Computed values

ordered Cu2Sn0.5Si0.5Te3 (space group Cm) was studied in r2SCAN meta-GGA, where its formation energy equals -0.14 eV per atom.

Within HSE06 hybrid DFT, the neutral Sn vacancy in ordered Si0.5Ge0.375Sn0.125 (space group Cmm2) (calculated in a cell of 32 atoms) is found to have a theoretical gap between filled and empty levels of 0.000 eV.

Within GGA-PBEsol, the neutral Ti vacancy (13-fold site) in FeTi4Zn (space group P4/mmm) (24-atom cell, chemical potentials of the pure elements) is found to have a formation energy of 3.53 eV.

PtAgCu2 (space group I4/mmm) was studied in MACE-MPA-0 (machine-learned potential), where its volume equals 14.4 Å³ per atom.

Within HISS, neutral antisite Pt on the La sublattice in La2PPt8 (space group Cm) (calculated in a cell of 33 atoms) is found to have a density of states within about 0.4 eV of the Fermi level of 0.347 states/eV per atom.

Cs3H6Ir (space group Fm-3m) was studied in SevenNet-l3i5+D3(BJ) (machine-learned potential), where its lowest optical phonon at the zone centre (negative if imaginary) equals 46.10 cm⁻¹.

Within rMS-RPBEl, Pd5Ti3 (space group P4/mmm) is found to have a density of states within about 0.4 eV of the Fermi level of 0.684 states/eV per atom.

Within SevenNet-0 (machine-learned potential), CoSn (space group Pm-3m) is found to have a volume of 15.5 Å³ per atom.

Within r2SCAN meta-GGA, Ga-site Zn (site 1 of 2) in FeGa2MnRu4 (space group P4/mmm) (1 out of 8) is found to have a lattice constant a of 4.208 Å, a lattice constant c of 5.954 Å, a mean distance from the doped site to its 8 nearest neighbours of 2.583 Å and a change in volume per atom of -0.121 %.

Within r2SCAN+SOC, Sn-site Bi (site 2 of 4) in ordered Sn0.4Si0.1Ge0.5 (space group Cm) (1 out of 12) (remark: doubtful: it includes the strain energy of another functional's geometry) is found to have a substitution energy of 1.07 eV.

Within mBEEF, As-site Te (site 2 of 2) in ordered InAs0.75Sb0.25 (space group P-4m2) (1 out of 12) (remark: doubtful: it includes the strain energy of another functional's geometry) is found to have a substitution energy of 0.07 eV.

Within rev-vdW-DF2, As4Ge6PSb (space group Cm) is found to have a formation energy of 0.00 eV per atom.

F-site O (site 1 of 3) in BF5Ni (space group C2/c) (1 out of 20) was studied in BEEF-vdW (remark: not the ground state; doubtful: it includes the strain energy of another functional's geometry), where its substitution energy equals 2.53 eV.

The (010) face of ordered In0.6Ga0.4P0.4As0.6 (space group Cm) (t_film = 6.2 Å) was studied in DFT-LDA, where its electron affinity equals 4.77 eV.

In-site Hg in BiInTe2 (space group R3m) (1 out of 7) was studied in r2SCAN meta-GGA, where its lattice constant a equals 4.437 Å, its lattice constant c equals 24.61 Å, its mean distance from the doped site to its 6 nearest neighbours equals 3.427 Å and its change in volume per atom equals -1.911 %.

Within r2SCAN meta-GGA, the (110) surface of TiFeIrGa (space group F-43m) (8.4 Å film) (remark: doubtful) is found to have a theoretical band gap of 0.00 eV.